Simulation summary

VCa₂GeO₆ (space group P4/mmm) | DFT (PBEsol) | average DOS within approximately ±0.2 eV of the Fermi level: 0.190 states/eV per atom | spin polarization near the Fermi level: 82.65 % | largest on-site spin moment: 0.747 μ_B
NaK₃S₂O₈ (space group P3̄m1), ε_biax = -1.2% in the (101̄0) plane | optB88-vdW (remark: doubtful) | orientationally averaged effective hole mass (harmonic average): 5.284 m_e